{"compound": "rhombohedral Pb2ZrTiO6", "space_group": "R3m", "system": "hydrogen interstitial defect", "method": "HSE06 hybrid DFT", "shortest H–O separation, defect charge +1 [angstrom]": 0.97, "shortest H–O separation, defect charge 0 [angstrom]": 0.97, "shortest H–Zr separation, defect charge -1 [angstrom]": 2.00}
{"compound": "solid In2(CH2SiMe3)4(OSiMe3)2 (CH2SiMe3 has SMILES C[Si](C)(C)[CH2-])", "system": "molecular solid crystallizing in P-1, primitive cell containing 2 formula units", "method": "rev-vdW-DF2", "average length of the In–O bonds [angstrom]": 2.207, "average length of the In–C bonds [angstrom]": 2.173, "shortest nonbonded H...H distance between molecules [angstrom]": 2.15, "min. intermol. C-H dist. [angstrom]": 2.79, "min. intermol. Si-H dist. [angstrom]": 3.36}
{"compound": "wurtzite AlN", "space_group": "P6_3mc", "system": "potassium on the aluminum site, defects of charge -2, no scattering by free electrons or holes, mean over crystal directions", "method": "PBEsol (partly with r2SCAN force constants) + T-matrix and Boltzmann transport", "remark": "the same calculation in r2SCAN missed its lab check on dopants that give free carriers; the defect's scattering is probably a little low", "n_defect for a 10% reduction in κL at 300 K [cm⁻³]": 2.5e+18, "n_defect for a 50% reduction in κL at 300 K [cm⁻³]": 4.3e+19}
{"compound": "the reaction CH2C* → CH2* + C* on Ni/Si-terminated NiSi(111)", "method": "RPBE//rev-vdW-DF2", "remark": "the saddle has no imaginary mode on a rigid slab", "reaction barrier measured from the adsorbed reactant [eV]": 2.24}
{"compound": "an O vacancy with added H and F near the interface of amorphous Al2O3 on amorphous InGaZn4O7", "system": "0.1 Å into the amorphous Al2O3 from interface 1", "method": "r2SCAN meta-GGA", "remark": "one site in one model; shallow levels aren't counted", "most stable charge state over the full EF range of the a-InGaZn4O7 bandgap [e]": 2}
{"compound": "the gas-phase dissociative ionization e⁻ + In(OH)2 → In(OH)⁺ + OH + 2 e⁻", "method": "r2SCAN-D4//ωB97X-D3(BJ)", "remark": "not checked against measurements", "thermochemical threshold at 0 K [eV]": 10.82}
{"compound": "the gas-phase reaction MoOCl4 + Si(OH)(CH3)(OSiH3)2 → Mo(OSi(CH3)(OSiH3)2)(OH)Cl4", "system": "second reactant: a molecular model of a silanol beside a methyl; surface modeled: a low-k organosilicate", "method": "r2SCAN-D4//ωB97X-D3(BJ) (ωB97X-V for some structures)", "remark": "not checked against measurements", "activation enthalpy at 298 K relative to the separated reactants on the singlet surface [kJ mol⁻¹]": 64.0}
{"compound": "NH on amorphous SiO2 with 4.1 OH/nm²", "system": "coverage 0.69 per nm², reacted: NH2 (with H from the surface, on O)", "method": "rev-vdW-DF2//r2SCAN+rVV10", "remark": "the same calculation in r2SCAN+rVV10 missed its lab check; one small patch, and a learned potential made the glass; the surface is metastable, as it has a lower form; other products may be lower", "energy of reactive adsorption from the gas phase, negative for exothermic adsorption [eV]": -2.26}